First-principles data

MACE-MPA-0 (machine-learned potential) run on La2ScTiO6 [Fm-3m, #225] finished: volume = 12.8 Å³/atom
r²SCAN run on Yb2SO [P4/mmm], -1% biaxial strain in the (001) plane finished: volume = 17.4 Å³/atom